Simulation summary

reaction Ir(hfac)(CO)2* → Ir(CO)2* + hfac* on Ir(111) precovered with 5.6 CO per nm², 1.61 nm² cell, hfac: hexafluoroacetylacetonate; harmonic transition-state theory on optB88-vdW//rev-vdW-DF2 (remark: the same calculation in rev-vdW-DF2 missed its lab check on clean surfaces' barriers; DFT didn't follow the whole path; may be too fast, as any rise to the separated fragments isn't counted); lg(k_fwd/s⁻¹) at 200 °C: 5.9; lg(k_fwd/s⁻¹) at 300 °C: 7.2; lg(k_fwd/s⁻¹) at 400 °C: 8.0; log10(reaction probability per collision from the gas) at 300 °C, site blocking by the layer ignored: 0.0